DFT results

missing O atom with H added, near the boundary of amorphous ZrO2 on amorphous Al2O3, in the amorphous Al2O3, 0.1 Å away from interface 1
functional: TASK
remark: one site in one model; the passivant doesn't stay bonded at the defect; includes a wider rearrangement of the stack; its depth differs with its charge; the same calculation in HSE06 missed its lab check
transition level above valence band of amorphous ZrO2 (+3/+1): 2.69 eV